Simulation summary

DFT (LDA) gives CaMgInZn$_3$ [I4/mmm, #139] (remark: doubtful: it includes the strain energy of another functional's geometry) a formation energy referenced to the P4/mmm phases of CaMg$_2$Zn$_3$ and CaIn$_2$Zn$_3$ of -13.35 meV per atom.
DFT-PBEsol gives Ca$_2$Mg$_3$InZn$_6$ [I4mm, #107] (remark: doubtful: the cell and its end members may not have kept one structure) a formation energy referenced to the P4/mmm phases of CaMg$_2$Zn$_3$ and CaIn$_2$Zn$_3$ of -4.938 meV per atom.